First-principles data

YNiBeC (#129) was studied in r2SCAN, where its ρ_calc equals 5.33 g cm⁻³, its energy above the convex hull of competing phases equals 212 meV atom⁻¹, its energy of cohesion equals 5.29 eV per atom and its density of states at the Fermi level equals 0.46 per eV per atom.

Within PBE, PaPt (#221) is found to have a ρ_calc of 16.40 g cm⁻³, an energy above the convex hull of competing phases of 166 meV atom⁻¹, an energy of cohesion of 6.99 eV per atom and a density of states at the Fermi level of 2.07 per eV per atom.